1. MnGeO4 [Cmmm], (010) surface: HSE06, as a correction to r2SCAN+rVV10 HSE06 depth of the valence band maximum below the vacuum level 8.84 eV, HSE06 electron affinity of the most stable surface 6.31 eV
2. Mo₂BaO₅F₄ [No. 4], (001) surface plane: HSE06, as a correction to r2SCAN+rVV10 HSE06 depth of the valence band maximum below the vacuum level 9.17 eV, HSE06 electron affinity of the most stable surface 5.40 eV
3. massicot (plumbous oxide), (100) surface plane: HSE06, as a correction to r2SCAN+rVV10 HSE06 depth of the valence band maximum below the vacuum level 5.20 eV, EA (HSE06) 2.26 eV
4. CuLiCs₂Te₂ [No. 115], (001) surface plane: HSE06, as a correction to r2SCAN+rVV10 HSE06 depth of the valence band maximum below the vacuum level 1.97 eV, HSE06 electron affinity of the most stable surface 0.07 eV
5. Sr5LaAlHf3Ge2O18 [Cm], (010) surface, against: GaN: HSE06, as a correction to r2SCAN (remark: a learned potential puts a cut that couldn't be used 0.20 J/m² lower) HSE06 depth of the valence band maximum below the vacuum level 7.43 eV, EA (HSE06) 1.03 eV
6. ReNiAsO₇ [No. 147], (0001) surface plane: HSE06, as a correction to r2SCAN+U+rVV10 HSE06 depth of the valence band maximum below the vacuum level 9.93 eV, HSE06 electron affinity of the most stable surface 5.33 eV
7. NbLiO₂F₂ [No. 14], (100) surface plane: HSE06, as a correction to r2SCAN+rVV10 HSE06 depth of the valence band maximum below the vacuum level 9.23 eV
8. niobium trisulphide-I [No. 2], (001) surface plane, against: TiO2: HSE06, with the vacuum from r2SCAN+rVV10 HSE06 depth of the valence band maximum below the vacuum level 5.33 eV, EA (HSE06) 4.24 eV
9. Al₂K₃SbTe₃ [No. 5], (100) surface plane: HSE06, as a correction to r2SCAN+rVV10 (remark: about 1.3 eV more on a face of like energy) HSE06 depth of the valence band maximum below the vacuum level 2.71 eV, HSE06 electron affinity of the most stable surface 0.44 eV
10. ReSb₅O₂₈S₄ [No. 1], (001) surface plane: HSE06, as a correction to r2SCAN+rVV10 (remark: from the mean of two unlike faces) HSE06 depth of the valence band maximum below the vacuum level 10.57 eV, HSE06 electron affinity of the most stable surface 7.66 eV
11. ordered Hg₀.₂₅Cd₀.₇₅ClF [No. 164], (0001) surface plane: HSE06, as a correction to r2SCAN+rVV10 (remark: the crystal distorts in a learned potential) HSE06 depth of the valence band maximum below the vacuum level 8.51 eV, HSE06 electron affinity of the most stable surface 4.89 eV
12. ordered Cs₀.₅Rb₀.₅Se [No. 26], (010) surface plane: HSE06, as a correction to r2SCAN+rVV10 HSE06 depth of the valence band maximum below the vacuum level 2.90 eV, EA (HSE06) 0.70 eV
13. HgCu₂SiSe₃S [No. 8], (110) surface plane: HSE06, as a correction to r2SCAN+rVV10 (remark: about 0.4 eV more on a face of like energy; a learned potential puts a cut that couldn't be used 0.11 J/m² lower) HSE06 depth of the valence band maximum below the vacuum level 5.35 eV, HSE06 electron affinity of the most stable surface 4.24 eV
14. ThPbO₄ [No. 15], (121̄) surface plane: HSE06, as a correction to r2SCAN+rVV10 HSE06 depth of the valence band maximum below the vacuum level 7.59 eV, HSE06 electron affinity of the most stable surface 4.44 eV
15. ordered Mg₀.₈Cd₀.₂Te [No. 87], (310) surface plane: HSE06, as a correction to r2SCAN+rVV10 HSE06 depth of the valence band maximum below the vacuum level 4.97 eV, EA (HSE06) 4.35 eV
16. CrB₆O₁₂ [No. 148], (43̄1̄1) surface plane: HSE06, as a correction to r2SCAN+rVV10 HSE06 depth of the valence band maximum below the vacuum level 8.81 eV, HSE06 electron affinity of the most stable surface 6.71 eV
17. silver metaborate (AgBO₂) [No. 122], (110) surface plane: HSE06, as a correction to r2SCAN+rVV10 HSE06 depth of the valence band maximum below the vacuum level 6.75 eV, HSE06 electron affinity of the most stable surface 3.81 eV
18. α-nickel(II) molybdate, (110) surface plane: HSE06, as a correction to r2SCAN+U+rVV10 (remark: about 1.2 eV less on a face of like energy) HSE06 depth of the valence band maximum below the vacuum level 8.62 eV, HSE06 electron affinity of the most stable surface 4.58 eV
19. Mo₂Ni₆Sb₂O₁₇ [No. 155], (0001) surface plane: HSE06, as a correction to r2SCAN+U+rVV10 HSE06 depth of the valence band maximum below the vacuum level 9.53 eV, HSE06 electron affinity of the most stable surface 5.53 eV
20. CuBS₂ [No. 122], (110) surface plane, against: water: HSE06, as a correction to r2SCAN+rVV10 HSE06 depth of the valence band maximum below the vacuum level 5.90 eV, EA (HSE06) 3.15 eV
21. ordered Ga₀.₅Al₀.₅GeTe₀.₂₅Se₀.₇₅ [No. 160], (0001) surface plane, against: TiO2: HSE06, as a correction to r2SCAN (remark: from the mean of two unlike faces) HSE06 depth of the valence band maximum below the vacuum level 4.87 eV, EA (HSE06) 3.73 eV
22. Li2CO3·H2O [P21/c], (101) surface: HSE06, as a correction to r2SCAN+rVV10 (remark: about 1.0 eV less on a face of like energy) HSE06 depth of the valence band maximum below the vacuum level 7.74 eV, HSE06 electron affinity of the most stable surface 0.28 eV
23. CaHg₃Cd₃O₇HCl [No. 12], (001) surface plane, against: GaN: HSE06, as a correction to r2SCAN+rVV10 HSE06 depth of the valence band maximum below the vacuum level 9.08 eV, EA (HSE06) 7.38 eV
24. HfGa₃YCa₂Si₂O₁₄ [No. 5], (100) surface plane, against: SiC: HSE06, as a correction to r2SCAN HSE06 depth of the valence band maximum below the vacuum level 8.11 eV, EA (HSE06) 2.29 eV